## amorphous InGaZnO4 of low density (4.75 g/cm³), O atom (bonded to 1 In, 1 Ga and 1 Zn; 3.49 Å from the defect) at interstitial H (charge +1; as a hydroxyl; nearest metals Ga at 2.4 Å, Ga at 2.6 Å, Zn at 2.7 Å, Zn at 2.9 Å and In at 3.2 Å)
LAK on r²SCAN geometries results
remark: such values missed their lab check; a learned potential made the glass
quadrupole coupling C_Q of ¹⁷O: 3.90 MHz